Simulation summary

formula, system, functional, remark, ΔE_diss(0 K) [eV]
gas-phase dissociation EtC≡CEt → CH3CH2CCCH2CH2 + H, parent molecule: 3-hexyne, r²SCAN-D4//ωB97X-D3(BJ), not checked against measurements, 4.10
gas-phase dissociation ZrCl3(OPh) → ZrCl3 + OPh, -, r²SCAN-D4//ωB97X-D3(BJ), not checked against measurements, 4.09
the gas-phase dissociation CF3CF2CH3 → CH3CF2 + CF3, "parent molecule: 1,1,1,2,2-pentafluoropropane", ωB97M-V//ωB97X-D3(BJ), not checked against measurements, 4.16
gas-phase dissociation CaMe2 → CaMe + CH3, -, ωB97M-V//ωB97X-D3(BJ), not checked against measurements, 2.26
TaBr₄ + Cl channel of gas-phase TaClBr₄ dissociation, -, B2GP-PLYP-D3(BJ)//ωB97X-D3(BJ), not checked against measurements, 3.66
gas-phase dissociation SnCl3(OPh) → SnCl3 + OPh, -, PBE0-D3(BJ)//ωB97X-D3(BJ), not checked against measurements, 2.17
the gas-phase dissociation GaHMeCl → GaHCl + CH3, -, CCSD(T)//ωB97X-D3(BJ), not checked against measurements, 3.23
gas-phase dissociation RhCp(CO)(NCMe) → Rh(CO)(NCMe) + Cp, NCMe: acetonitrile, ωB97M-V//ωB97X-D3(BJ), not checked against measurements, 2.88
W(PF₃)₃ → W(PF₃)₂ + PF₃ (gas phase), -, ωB97M-V//ωB97X-D3(BJ), not checked against measurements, 2.73
gas-phase dissociation Ta(OEt)5 → Ta(OEt)4 + OEt, -, ωB97M-V//ωB97X-D3(BJ), not checked against measurements; a structure keeps a stray imaginary mode, 4.43
gas-phase dissociation HfI(NMe2)2 → Hf(NMe2)2 + I, -, r²SCAN-D4//ωB97X-D3(BJ), not checked against measurements, 4.12
In(OH₂) + H channel of gas-phase InH(OH₂) dissociation, -, B2GP-PLYP-D3(BJ)//ωB97X-D3(BJ), not checked against measurements, 2.50